Simulation summary

We ran HSE06 on LaHg3Al (I4mm) and found that its density of states within about 0.2 eV of the Fermi level is 0.340 states/eV per atom, its shear modulus (Hill average) is 33.38 GPa, its Young's modulus (Hill average) is 86.31 GPa, its elastic constant C11 is 113.3 GPa, its elastic constant C12 is 37.46 GPa and its elastic constant C13 is 54.47 GPa.

When InAsO2 (R-3m) is calculated with SevenNet-l3i5 (machine-learned potential), the lowest optical phonon at the zone centre (negative if imaginary) is -165.9 cm⁻¹.

When ReIr$_5$ (No. 65) (+1.5% isotropic strain within the (001) plane) is calculated with PBEsol (remark: without LO-TO splitting), the highest zone-center phonon frequency is 197 cm-1.

We ran rVV10 on ZrSn$_2$S$_3$Se$_3$ (No. 156) (remark: without LO-TO splitting) and found that its highest zone-center phonon frequency is 306 cm-1.

When SnSi$_3$ (No. 164) (keeping the GeSi$_3$ lattice) is calculated with LDA, the density of states within about 0.2 eV of the Fermi level is 0.138 states/eV per atom.

We ran HISS on Ta$_4$ZrRh (No. 123) and found that its volume is 18.0 Å³/atom.

We ran MACE-MPA-0 (machine-learned potential) on Co$_4$Al$_3$Ge (No. 123) (-2% isotropic strain within the (001) plane) and found that its volume is 11.4 Å³/atom.

We ran AM05 on VPd2 (Immm) (-0.8% uniaxial strain along [001]) and found that its density of states within about 0.2 eV of the Fermi level is 0.819 states/eV per atom, its mean Fermi velocity is 4.064 10⁵ m/s, its energy relative to the unstrained cell is 0.653 meV/atom and its uniaxial stress, positive in tension is -1.845 GPa.

We ran AM05 on CaMg$_6$La (No. 187) and found that its density of states within about 0.2 eV of the Fermi level is 0.875 states/eV per atom.

We ran HSE06 on Ti4Bi2Sb5As (Amm2) and found that its density of states within about 0.4 eV of the Fermi level is 0.274 states/eV per atom.

When H$_4$SnNBr$_3$ (No. 146) is calculated with GAM, the volume is 24.5 Å³/atom.

When Rb2CaMgAs2 (P-4m2) is calculated with N12, the mean electron effective mass is 0.15 m_e.

When InGeS$_3$ (No. 162) is calculated with PET-MAD-S 1.6+D3(BJ) (machine-learned potential), the shear modulus (Hill average) is 29.51 GPa, the Young's modulus (Hill average) is 75.52 GPa, the elastic constant C11 is 116.1 GPa, the elastic constant C12 is 44.08 GPa, the elastic constant C13 is 32.34 GPa and the elastic constant C33 is 77.65 GPa.

When CdMg$_4$S$_2$Se$_3$ (No. 160) is calculated with r2SCAN-L, the mean electron effective mass is 0.25 m_e.

When Mo$_2$P$_3$ (No. 187) (+0.75% isotropic strain within the (0001) plane) is calculated with PET-MAD-S 1.6 (machine-learned potential), the volume is 15.6 Å³/atom.

We ran PBEsol on Mn$_2$OSe (No. 122) (keeping the Zn$_2$OSe lattice) and found that its lowest optical phonon at the zone centre (negative if imaginary) is -31.41 cm⁻¹.